Computed values

Crystal; System; Method; Remark; EB(Cu 2p3/2) (EF = 0, calibrated to one experimental line) [eV]; Cu 2p3/2 relative binding energy (substrate line set to zero) [eV]
bare Cu(111); "surface Cu atom (bonded to H and 9 Cu, and to N of the adsorbate; 0.2 Å above the adsorbate-free surface's top heavy atom) beside the adsorbed product of the step N2H4 → NHNH2* + H* (N2H4 dissociates at a bond to H), coverage 1.14 per nm²"; RPBE ΔSCF on r2SCAN+rVV10 geometries; the product may have lower forms; 932.59; -0.22